Computed values

ordered Ge₀.₅Si₂.₅N₄ (Pm) (ε_[001] = +1.2%, uniaxial) was studied in GFN1-xTB (tight binding), where its theoretical lowest direct bandgap equals 3.970 eV.